{"formula": "wurtzite Ga0.75Sc0.25N doped with 16.7% Lu on the cation sites", "case": "σ = 0, single SQS configuration, Ga28Sc12Lu8N48", "xc": "r2SCAN+rVV10", "remark": "not checked against measurements", "longitudinal sound speed along c at open circuit [km/s]": 6.06}
{"formula": "hexagonal MoP (molybdenum phosphide)", "sg": "P-6m2", "case": "suspended (0001)-oriented film, 0.8 nm in thickness,, 5 atomic layers thick, Mo-terminated top and bottom, top side covered with 5.5 ordered Cl adatoms per nm², current in the [11-20] direction at 300 K", "xc": "PBEsol on rescaled r2SCAN geometries", "remark": "not checked against measurements; the adsorbed atoms are so close that they probably repel and overlap", "ballistic conductance per width [G₀/nm]": 7.28, "ballistic conductance per cross-sectional area [×10¹⁵ S/m²]": 0.715, "ratio to the bulk's ballistic conductance per area": 1.14, "ratio to the bulk's conductivity (at the same constant relaxation time)": 0.484}
{"formula": "reaction 4 RhAl(s) + Rh(acac)3(g) → 2 Al2O3(s) + 5 Rh(s) + 39/4 C(s) + 21/4 CH4(g)", "case": "acac: acetylacetonate", "xc": "RPBE//rev-vdW-DF2", "remark": "this method missed its lab check, putting depositions too far uphill", "electronic reaction energy [eV]": -12.14, "reaction free energy with each gas at 1 bar (200 °C) [eV]": -14.22, "reaction free energy with each gas at 1 bar (300 °C) [eV]": -14.56, "reaction free energy with each gas at 1 bar (400 °C) [eV]": -14.89}
{"formula": "decomposition of adsorbed CNC(CH2)NC to adsorbed CH2CNC and CN over the ruthenium (0001) surface with 3.9 preadsorbed CN per square nanometer", "case": "surface cell area 1.02 nm²", "xc": "rev-vdW-DF2", "N-C distance in the transition state (breaking bond) [Å]": 2.05, "magnitude of the transition state's imaginary frequency (rigid slab) [cm-1]": 324, "net Bader charge on the adsorbate in the transition state [e]": -1.20, "zero-point correction to the forward barrier [eV]": -0.10}
{"formula": "interstitial H near the interface of amorphous HfO2 on amorphous In3GaZn2O8", "case": "5.6 Å into the amorphous HfO2 from interface 2, bonded to 1 Hf + 1 O at charge +1, bonded to 2 Hf at charge -1", "xc": "hybrid DFT (HSE06)", "remark": "one site in one model", "net spin moment (charge state -1) [μB]": 0.00, "length of the H atom's shortest bond, to Hf (charge state -1) [Å]": 1.987, "intrinsic atomic orbital (IAO) charge of the H atom (charge state -1) [e]": -0.29}
{"formula": "amorphous In-Ga-O with In:Ga = 1:5", "case": "O atom (bonded to 1 In and 2 Ga; 3.10 Å from the defect) at an O vacancy holding one H (charge -1; as H on metal; the missing O was bonded to 1 In and 2 Ga; nearest metals Ga at 1.9 Å, In at 2.0 Å, Ga at 2.4 Å, Ga at 3.4 Å and Ga at 3.6 Å)", "xc": "DFT (r2SCAN)", "remark": "such values missed their lab check; a learned potential made the glass; metals trap two of the electrons, and in HSE06 such forms are almost never as stable as charge +1", "quadrupole coupling C_Q of ¹⁷O [MHz]": 4.89, "field-gradient asymmetry η": 0.78}
{"formula": "α-cristobalite SiO2(101) with 4.9 single silanols per nm²", "case": "reaction O-AlEt2* + NH2 → O-AlEt(CH2CH2)* + NH3 (hydrogen abstraction by a radical; following O-H* + AlEt3 → O-AlEt2* + C2H6; the grafted Al is bonded to one O and one OH of the surface), 1.63 nm² cell", "xc": "transition-state theory on HSE06-D3(BJ)//r2SCAN+rVV10", "remark": "not checked against measurements; depends by tenths of an eV on whether the radical is hydrogen-bonded; depends on whether the radical takes a hydrogen bond", "log10 of the rate constant of crossing the barrier in s⁻¹ (from the adsorbed state, 300 °C)": 8.7, "log10 of the rate constant of crossing the barrier in s⁻¹ (from the adsorbed state, 400 °C)": 9.1}
{"formula": "wurtzite Ga0.75Sc0.25N doped with 12.5% Y on the cation sites", "case": "σ = 0, single SQS configuration, Ga30Sc12Y6N48", "xc": "hybrid DFT (HSE06)", "remark": "not checked against measurements", "lattice constant a [Å]": 3.366, "lattice constant c [Å]": 5.201}
{"formula": "monoclinic (P21/c) ZrO2 with Sn on 3.12% of the cation sites and uncompensated vacancies on 3.12% of the O sites", "case": "stress-free, one quasi-random Zr31SnO62 cell", "xc": "hybrid DFT (HSE06)", "remark": "not checked against measurements", "calculated band gap (counting any defect levels) [eV]": 2.4}
{"formula": "bare Mo(110) surface", "case": "MoO2Cl2 adsorbed on a full inhibitor layer of methanethiol (bound by MeSH → CH3S* + ½ H2; 7.8 per nm²), less one molecule per cell,, 1.54 nm² supercell", "xc": "optB88-vdW//r2SCAN+rVV10", "remark": "not checked against measurements; the inhibitors move aside, over an unknown barrier", "molecular adsorption energy (negative if bound) [eV]": -2.20}
{"formula": "I_Si in NbSi2(10-12) (Si-terminated, top-plane site)", "case": "structural relaxation displaces iodine from the site", "xc": "r2SCAN+rVV10 on rescaled rev-vdW-DF2 geometries", "remark": "the same calculation in rev-vdW-DF2 missed its lab check on pure metals", "substitution energy (I taken from gaseous HI minus ½ H2, Si returned to solid Si) [eV]": -1.31, "segregation energy (from the like site 4.1 Å deep, negative if this site is favored) [eV]": -4.59}
{"formula": "TaC", "sg": "Fm-3m", "case": "Ni migration by the vacancy mechanism, on Ta's site, paired with a vacancy of Ta, rich limits set by the pure elements or spontaneous vacancies, ignoring other compounds", "xc": "RPBE on r2SCAN geometries", "remark": "the same calculation in r2SCAN missed its lab check; a lower path may be missing; diffusion in real samples may be far faster", "activation energy of diffusion with equilibrium vacancies (Ta-rich) [eV]": 6.26, "activation energy of diffusion with equilibrium vacancies (C-rich) [eV]": 5.85}
{"formula": "reaction CH2CHCH2* + O* → CH2CHCH* + OH* on the Co(0001) surface", "xc": "RPBE//rev-vdW-DF2", "remark": "not checked against measurements", "reaction energy (each species adsorbed separately) [eV]": 0.32}
{"formula": "amorphous In-Ga-Zn oxide (In:Ga:Zn = 1:1:2)", "case": "O vacancy (charge +1; the missing O was bonded to 2 Ga and 1 Zn; nearest metals Ga at 1.7 Å, Ga at 2.2 Å, Ga at 3.1 Å, Zn at 3.3 Å and Zn at 3.4 Å)", "xc": "HSE06 on r2SCAN geometries", "remark": "not checked against measurements; a learned potential made the glass; this form is never the stable one in HSE06", "standard deviation of the whole ESR pattern from In, Ga and H hyperfine splittings [mT]": 68.9, "standard deviation of the whole ESR pattern from In, Ga and H hyperfine splittings (without the nucleus that adds most) [mT]": 31.7, "participation ratio of the spin (as a share of a cell of about 160 atoms)": 0.044}
{"formula": "the gas-phase reaction SiH3CH3 → CH4 + SiH2", "xc": "transition-state theory on ωB97M-V//PBE0-D3(BJ) with Lindemann falloff", "remark": "this method missed its lab check on main-group rates", "log10 of the rate constant in s⁻¹ (300 °C, in 100 Pa of N2)": -13.6}
{"formula": "gas-phase bond fission of BF2Cl yielding BF2 + Cl", "xc": "PBE0-D3(BJ)//ωB97X-D3(BJ)", "remark": "not checked against measurements", "bond dissociation energy at 0 K [eV]": 5.16}
{"formula": "Si–N bond cleavage in SiH2(NH2)–NHSiH3 (cluster model of H-rich nitride or polysilazane) by H3PO4 in aqueous solution", "case": "3 additional explicit water molecules, 1 M etchant, associative mechanism", "xc": "B3LYP-D4/C-PCM", "remark": "this method missed its lab check; probably overstates the barrier, as another protonated group would leave first; ωB97M-V's Si-N barriers are far below those from measured etch rates", "Gibbs energy rise at 25 °C (between the two points that set ωB97M-V's barrier) [kJ/mol]": 24.3}
{"formula": "single Co atom inserted into an amorphous SiCN:H network with 39 at.% H", "case": "for q = 0, averaged over cells with only the lowest-energy site of each counted", "xc": "DFT (r2SCAN)", "remark": "not checked against measurements; the glass is a bond-switching model", "solution energy (against bulk Co) [eV]": 1.95, "solution energy (against a free Co atom) [eV]": -2.67}
{"formula": "two-atom system of uncharged Ne and P in free space", "case": "lowest-energy state found, with respect to the isolated atoms", "xc": "scalar-relativistic LDA", "remark": "not checked against measurements", "interaction energy (1.4 Å apart) [eV]": 5.950, "interaction energy (1.5 Å apart) [eV]": 4.329, "interaction energy (1.6 Å apart) [eV]": 3.286, "interaction energy (1.8 Å apart) [eV]": 2.177, "interaction energy (2 Å apart) [eV]": 1.172, "interaction energy (2.2 Å apart) [eV]": 0.553}
{"formula": "pristine Cu(111)", "case": "Hf atom (bonded to 4 Br, and to 3 Cu of the surface) of intact adsorbed HfBr4, coverage = 1.14/nm2", "xc": "RPBE ΔSCF on r2SCAN+rVV10 geometries", "remark": "its lab check passed, but had no case like this; its calibration, in a metal, may not carry over; less sure for a transition metal in a compound", "core-level Hf 4f7/2 binding energy (from the Fermi level, calibrated to one measured line) [eV]": 15.78}
{"formula": "dissociation of adsorbed CH3CH(CH3)OH into CH3CH(CH3)O* and H* on Al-terminated Al3Ti(110)", "xc": "RPBE//rev-vdW-DF2", "remark": "not checked against measurements", "reaction energy (each species adsorbed separately) [eV]": -0.60}
{"formula": "bixbyite indium oxide", "case": "W-on-In substitution (W_In), In(C2) site, q = +3, without phonon-carrier scattering, n_def = 1e20 cm⁻³", "xc": "HSE06 (partly with r2SCAN force constants) + T-matrix and Boltzmann transport", "remark": "the same calculation in r2SCAN missed its lab check on dopants that give free carriers", "lattice thermal conductivity at 300 K (with only the defect's mass change) [W/(m K)]": 12.2}
{"formula": "c-boron nitride", "case": "H interstitial (H_i)", "xc": "DFT (r2SCAN)", "unpaired electrons (charge +1)": 0.0, "unpaired electrons (charge 0)": 1, "unpaired electrons (charge -1)": 0.0, "local moment on the H atom (charge 0, in its PAW sphere) [μB]": 0.06}
{"formula": "zinc-blende ZnSe", "case": "Ni-on-Zn substitution (Ni_Zn), total magnetic moment 2 μB for q = 0 and 1 μB for q = -1", "xc": "HISS", "remark": "this method missed its lab check", "transition level above valence band (0/-1) [eV]": 1.97, "transition level below conduction band (0/-1) [eV]": 0.89, "experiment": "ZnSe (F-43m): defect level above the valence band = 1.85 eV (for Ni, acceptor (-/0), substitutional on cation site), defect level above the valence band = 1.85 eV (for Ni, single acceptor (0/-))"}